DFT results

orthorhombic AlMnBiO5 in Pbam | r²SCAN+U | modulus of the Mn atomic spin moment with SO coupling: 2.57 μB
orthorhombic C8H6AgF6N4P in Fdd2 | r²SCAN+rVV10 | 4d orbital population per Ag atom (occupied states): 9.8 | centroid of the occupied Ag 4d PDOS (E_VBM = 0): -1.61 eV | 2p orbital population per C atom (occupied states): 2.5 | centroid of the occupied C 2p PDOS (E_VBM = 0): -5.85 eV | 3p orbital population per P atom (occupied states): 0.8 | centroid of the occupied P 3p PDOS (E_VBM = 0): -8.26 eV
orthorhombic CuPt2Ba3 in Pnma | r²SCAN | plasma frequency: 1.77 eV | square root of the mean-square Fermi velocity: 2.53 ×10⁵ m/s | product of resistivity and mean free path: 41.9 ×10⁻¹⁶ Ω m² | lowest plasma frequency ω_p: 1.75 eV | maximum plasma energy ħω_p: 1.80 eV | ρλ product along the best axis: 40.1 ×10⁻¹⁶ Ω m²
tetragonal CrPtO4 in I4_1md | r²SCAN | ε_2^inter(3 eV): 4.2 | ε_2^inter(5 eV): 8.3
orthorhombic Pd3Li2O4 in Immm | r²SCAN shifted to the HSE06 gap | calculated blueshift of the absorption onset from the bandgap: 0.97 eV | photon energy hν at the 10 per micron onset of direct absorption: 2.98 eV | absorption coefficient at 589 nm from direct transitions: 0.0070 per μm | ideal PCE at 0.5 μm absorber thickness (direct transitions only): 4.8 %
monoclinic SmPm2Rb3S6 in C2/m | r²SCAN+rVV10 (remark: 4f levels left out) | calculated smallest valence-to-conduction band separation at the same k-point: 2.84 eV
Cu2S in Pn-3m | r²SCAN | valence-band separation E_v1 − E_v2: 0.00 eV
tetragonal IrNi3Ca2P4 in P-4m2 | r²SCAN | maximum spin moment within an atomic sphere: 0.49 μB
orthorhombic RhTi3Si3 in Cmcm | r²SCAN | CIE L*: 76 | CIE a*: 2 | CIELAB b*: 4 | C*_ab: 5
PdPtCu2 in R3m | r²SCAN | volume-specific absorption cross-section σ_abs/V of a small sphere in H₂O (400–700 nm): 18 μm²/μm³ | volume-specific absorption cross-section σ_abs/V of a small sphere in H₂O (700–1350 nm): 4.0 μm²/μm³
orthorhombic CaRbAsO4 in Cmcm | r²SCAN shifted to the HSE06 gap | n_∞: 1.68 | high-frequency relative permittivity: 2.83 | 589 nm refractive index: 1.70 | long-wavelength refractive-index anisotropy: 0.037 | double refraction for 589 nm light: 0.038 | Abbe no.: 55
Li8SbS6 in R-3 | r²SCAN | antimony electric field gradient (V_zz): -0.059 ×10²¹ V/m² | asymmetry parameter η of the Sb EFG tensor: 0.36 | absolute value of eQV_zz/h at the antimony nucleus: 0.778 MHz | highest-frequency Sb NQR line: 0.228 MHz | sulfur electric field gradient (V_zz): 10.0 ×10²¹ V/m² | asymmetry parameter η of the S EFG tensor: 0.10